Simulation summary

PBEsol predicts that Ti<sub>2</sub>GaN (R-3m) has a resistivity at 300 K of 21.7 μΩ cm.
PBEsol gives Ni4InAl3 (P4/mmm) a resistivity at 300 K of 7.8 μΩ cm.